First-principles data

[PET-MAD-S 1.6 (machine-learned potential)] RbAlSe2 [Ama2]: highest zone-centre vibration of the computed cell = 456.1 cm⁻¹
[SevenNet-0 (machine-learned potential)] SrCaCoMoO6 [I-4]: highest zone-centre vibration of the computed cell = 734.4 cm⁻¹
[GGA-PBEsol] Sr3PbCu2O6 [C2]: highest zone-centre vibration of the computed cell = 516.3 cm⁻¹, largest spin moment on one atom = 0.199 μB
[MACE-MPA-0 (machine-learned potential)] CsKHgTe [P4_222, No. 93]: highest zone-centre vibration of the computed cell = 127.4 cm⁻¹